DFT results

| Formula | Symmetry | Case | Theory | Substitution energy [eV] |
|---|---|---|---|---|
| TlScS2 | No. 194 | mercury substitutional on scandium, under +1% of biaxial strain in the (0001) plane, 1 in 8 | r²SCAN | 6.50 |